formula  symmetry  functional  remark  result
CoGe2  Pnnm  r²SCAN  -  reflectance at 450 nm 53 %; reflectance at 550 nm 52 %; reflectance at 633 nm 50 %; reflectance at 650 nm 49 %
Y2Rh4GaSi3  P-4m2, #115  r²SCAN  -  Y-site Vzz 3.79 ×10²¹ V/m²; electric field gradient asymmetry η at the yttrium nucleus 0.07; Ga-site Vzz -3.00 ×10²¹ V/m²; electric field gradient asymmetry η at the gallium nucleus 0.00; magnitude of e²qQ/h at the Ga site 12.4 MHz; highest ν_NQR(Ga) 6.21 MHz
ScZn12  I4/mmm, #139  r²SCAN  -  E_form -0.16 eV atom⁻¹
BaMg3Pt2  C2/m, #12  r²SCAN  -  volume-specific absorption cross-section σ_abs/V of a small sphere in H₂O (400–700 nm) 28 μm²/μm³; volume-specific absorption cross-section σ_abs/V of a small sphere in H₂O (700–1350 nm) 4.9 μm²/μm³
Cu3Au-type TaIr3  -  r²SCAN  -  g(EF) 0.28 per eV per atom
AgHfGeO5  C2/c  r²SCAN  -  occupation n_4d per Ag atom 9.4; occupied Ag 4d band center relative to the valence band maximum -2.73 eV; occupation n_5d per Hf atom 1.7; occupied Hf 5d band center relative to the valence band maximum -3.55 eV; occupation n_4s per Ge atom 0.5; occupied Ge 4s band center relative to the valence band maximum -7.38 eV
RhCu3Al4  P4/mmm, #123  r²SCAN  metallic, and in good metals electrons carry most of the heat  K/G 2.63; speed of sound (longitudinal) 5.97 km s⁻¹; vt 3.00 km s⁻¹; Debye velocity 3.36 km s⁻¹; Debye temperature 425 K; theoretical minimum κL 1.2 W m⁻¹ K⁻¹
Zr4CO  P2/m, #10  r²SCAN  -  Zr–C nearest-neighbor distance 2.27 Å; Zr–O nearest-neighbor distance 2.32 Å